Compound  Space group  Method  Remark  Net moment [μB/atom]
AuVSe3  Cmcm  r2SCAN+rVV10  -  0.00
La2Th4O11  Cm  r2SCAN  -  0.00
TlFeCO4  P4/nmm  r2SCAN+U  -  0.00
Nb2MoO6  P2/c  r2SCAN+U  the magnetic order is undecided  0.00
FeBe2Si  Fm-3m  r2SCAN  -  0.00
Cs23Ba3GdNi4F48  P1  r2SCAN+U  the magnetic order is undecided  0.09
NaLiO2  Cmme  r2SCAN  -  0.00
BaAuGaSe3  P4/mcc  r2SCAN  -  0.00
Ba7Gd3Y3PtTe12  R3  r2SCAN  the magnetic order is undecided  0.27
CoPdZrO6  P312  r2SCAN  -  0.00
ZrNb2O5  P21/c  r2SCAN+rVV10  -  0.00
LiMn2Pd3  Pmmm  r2SCAN  -  0.00